Computed values

Within DFT-HSE06, Na2TlNbO4 [I-42m] ((110) biaxial strain, ε = -1%) is found to have a calculated smallest direct gap of 4.739 eV and a hole eff. mass (directional harmonic avg.) of 2.122 m0.